Computed values

| Compound | Space group | System | Functional | Remark | Result |
|---|---|---|---|---|---|
| gaseous Zn(NEt2) | - | name: (diethylamido)zinc | G0W0@ωB97X-D3(BJ)//ωB97X-D3(BJ) | not checked against measurements | ionization energy of occupied level 19, counted from the highest, degenerate levels grouped 22.8 eV; ionization energy of occupied level 20, counted from the highest, degenerate levels grouped 24.3 eV; ionization energy of occupied level 21, counted from the highest, degenerate levels grouped 27.0 eV |
| V_N near the Si3N4/Al0.25Ga0.75N interface on the polar faces of Al0.25Ga0.75N | - | 5.9 Å deep in Al0.25Ga0.75N from interface 2, the N-polar (000-1) face of Al0.25Ga0.75N in contact with Si3N4, coordinated by 2 Al and 2 Ga | DFT-HSE06 | one site in one model; this method missed its lab check | vertical transition level relative to the valence band maximum of Al0.25Ga0.75N, q = +1 → 0 4.08 eV; reorganisation energy released in charge state 0 after vertical charge transition from +1 0.70 eV; vertical transition level relative to the valence band maximum of Al0.25Ga0.75N, q = 0 → +1 2.58 eV; reorganisation energy released in charge state +1 after vertical charge transition from 0 0.80 eV; configuration coordinate displacement ΔQ for the +1/0 transition 2.9 amu^½ Å |
| Ge at the Mo(110)/Si-terminated 3C-SiC(111) coincidence interface | - | 0.84 nm² of interface per solute atom, surface cell ratio 6:5, relative rotation 19.5°, residual SiC strain 2.3% / 0.2% | DFT-r2SCAN | not checked against measurements; an idealized interface, with no sites tried inside the SiC | min E_seg vs. substitutional solute in bulk Mo (E_seg < 0: segregation favored) -0.46 eV |
| silicon | - | calcium interstitial, charge 0, spin 1, about C3v symmetry, nucleus: Si with 4 Si at 2.31 to 2.49 Å and 1 Ca at 2.56 Å, 2.56 Å from the atom with the most spin, mean of 3 alike | DD-PBE0 on HSE06 geometries | probably depends on the cell's size; the isotropic part lacks core polarization | isotropic hyperfine constant a(²⁹Si) -42.5 MHz; axial spin-dipolar term b of the ²⁹Si A-tensor (A∥ = a_iso + 2b) -0.81 MHz |
| amorphous Si3N4 terminated with 4.3 F atoms and 4.3 NH groups per nm² | - | etch step F2(g) → F (on a further H) + F (on a further Si), with the surface's N-Si and Si-N and N-H and Si-N parted, which frees HF, with the surface's N-Si, N-Si and N-N formed (the first reaction of F2 near the Si-N back bond (to *NH) of (*N)2(*NH)SiF), at a site with one Si that starts bonded to F at 1.59, N at 1.69, N at 1.80 and N at 1.84 Å, 1.16 nm² cell | r2SCAN+rVV10 | not checked against measurements; its edge-sharing tetrahedra may be unusually reactive; one patch of a glass that a learned potential made; one site of one small amorphous model; other bonds change too; the surface is metastable, as it has a lower form | ΔE (separated reactants → product) -3.76 eV |
| an O vacancy with added H near the interface of Si4O5N2 on Si(001) | - | 1.5 Å into the amorphous Si4O5N2 from interface 1 | HISS | one site in one model; shallow levels aren't counted; the passivant doesn't stay bonded at the defect | stable charge state at the Si VBM 1 e; defect charge state with the Fermi level at the Si conduction band edge -1 e |
| an O vacancy in amorphous In-W-Zn oxide (In:W:Zn = 3:1:2) | - | mean over sites | DD-PBE0 + transition-state theory with r2SCAN prefactors | a learned potential made the glass; not checked against measurements | order of magnitude (log10) of the per-second rate of the vacancy's lowest-barrier move at 100 °C, charge state +2 4.8; order of magnitude (log10) of the per-second rate of the vacancy's lowest-barrier move at 250 °C, charge state +2 7.2; order of magnitude (log10) of the per-second rate of the vacancy's lowest-barrier move at 400 °C, charge state +2 8.5 |
| rutile SnO2 | P42/mnm | Al on Sn's site next to Sb on Sn's site, in its lowest form at each charge | DFT-r2SCAN | not checked against measurements | relaxation volume in charge state 0 -10.7 Å³; slope of the defect formation energy versus biaxial strain in the (001) plane (tensile positive) for charge state 0 123 meV/%; strain coefficient of the formation energy for uniaxial stress along [100], tension positive, charge state q = 0 25 meV/% |
| clean (-111) surface of HfO2 in the monoclinic phase | - | band of the antisymmetric Si-Cl stretch of Cl bonded to Si (one mode per cell) at the reacting site after the step SiCl4 → SiCl3* + Cl*, 1.3 nm² surface cell | DFT-PBEsol | the product may have lower forms | average bond length for the stretching mode 2.030 Å |
| amorphous In-Ga-Zn oxide (In:Ga:Zn = 1:2:1) | - | O atom (bonded to 1 In, 1 Ga and 1 Zn at 1.81 to 2.06 Å), defect-free, quenched sample 6 | DFT-r2SCAN | such values missed their lab check; a learned potential made the glass; the sign means little, as η is near 1 | oxygen-17 quadrupolar coupling C_Q -4.91 MHz; quadrupolar asymmetry 0.90 |
| amorphous ZrF4 | - | reaction Zr(hfac)2* + F* + Hhfac(g) → Zr(hfac)3* + HF(g) at a top Zr atom (originally bonded to 6 F), 1.39 nm² cell | RPBE//r2SCAN+rVV10 | not checked against measurements; a state may be metastable; crowded by its periodic images; one site of one small amorphous model | ligand-uptake reaction energy 2.95 eV |
| slab model of the monoclinic Hf0.5Zr0.5O2 (-111) surface (P21/c, free-standing, 6 cation layers) | - | Hf/Zr alternate-plane ordering, clean, 2 Ga-for-Hf substitution and 1 V_O per 44 Å² surface unit cell, dopants in the subsurface cation plane (second from the surface) | PBEsol on r2SCAN+rVV10 geometries | the same calculation in r2SCAN+rVV10 missed its lab check; includes a move of the O vacancy to the surface | Ga dopant segregation energy referenced to the mid-film position, negative for favorable segregation -0.261 eV per Ga |